{"formula": "PdCu14As", "sg": "Amm2, orthorhombic", "xc": "r²SCAN", "cell volume per atom [A^3/atom]": 12.0}